crystal & symmetry & system & functional & size of the Seebeck coefficient with 10¹⁸ holes per cm³, by that model [μV/K] & acoustic phonons' share of the holes' resistance, to the nearest 5% [%] & holes' density-of-states mass on HSE06's bands [mₑ] & ambipolar mobility [cm²/(V s)] \\
\hline
LiSe2Sm & R-3m & carriers: both & PBEsol, with HSE06's band energies & 470 & 5 & 1.23 & 38 \\